Computed values

formula, case, theory, remark, result
Cu2O(100) with 5.6 bridging OH per nm² (a model of copper's native oxide), "(benzene)(1,3-cyclohexadiene)ruthenium adsorbed, 1.43 nm² cell", r²SCAN+rVV10, not checked against measurements, energy change on adsorption of the intact molecule (negative if bound) -0.99 eV
c-silicon, "complex formed by a substitutional Ga atom and a substitutional Pt atom (GaSi–PtSi), spin state with total moment 0 μB for defect charge +1 and 1 μB for defect charge 0", hybrid DFT (HSE06), "such barriers missed their lab check, and real ones can be far lower", "Marcus activation energy for electron capture by the defect in charge state +1 0.55 eV; Marcus hole-capture barrier, q = 0 0.14 eV"